First-principles data

1. TmCrS$_3$ (space group P6$_3$22): r2SCAN, over all directions effective mass of electrons 1.76 m_e
2. NiPtO$_3$ (space group P2$_1$/c): Boltzmann equation in r2SCAN (remark: without scattering by spins) max-to-min anisotropy ratio of the phonon thermal conductivity at 300 K from r²SCAN BTE calculations 1.42, worst-direction phonon thermal conductivity k$_{ph}$ at 300 K (Boltzmann transport, r2SCAN) 16.70 W/(m·K), mean phonon thermal conductivity at 300 K calculated with the r2SCAN functional 20.0 W/(m·K)
3. Fe$_2$O$_2$(SO$_4$) (space group I4/mcm): r2SCAN+U net magnetic moment μ 0.00 μB/atom
4. (3 1 2)-oriented Ta$_6$PtAl surface (space group Pm$\bar{3}$): r²SCAN E$_{surf}$ 2.64 J/m^2
5. CsCdAlP2 (space group Cccm): r2SCANh formation enthalpy -0.57 eV/atom
6. MgZn$_2$N$_2$ (space group Ibca): r²SCAN K$_0$ 140 GPa
7. SiB4O8 (space group Cc): r²SCAN formation enthalpy -2.59 eV/atom
8. ordered Ga$_{0.2}$Al$_{0.8}$As (space group I$\bar{4}$), start: r²SCAN: GW (G0W0@r2SCAN) calculated band gap E$_g$ 2.41 eV
9. (0 1 0)-oriented V$_2$Mn$_5$Co$_2$Ga$_3$ surface (space group Immm): r²SCAN vacuum work function 4.56 eV
10. Sb$_2$TeS$_2$ (space group R3m): r2SCAN+rVV10 net magnetic moment μ 0.00 μB/atom
11. (0 0 1)-oriented Zr$_8$Re surface (space group C2/m): r²SCAN vacuum work function 3.11 eV
12. lead aluminate (space group Ama2): r²SCAN K$_0$ 74 GPa